Formula; Symmetry; Case; Theory; Remark; Upper limit of the stable charge-state range [e]; Lowest thermodynamically stable charge state [e]
Al2MgO4 spinel; Fd-3m, #227; substitutional vanadium impurity at the Al site; DD-RSH-CAM; this method missed its lab check; 2; -1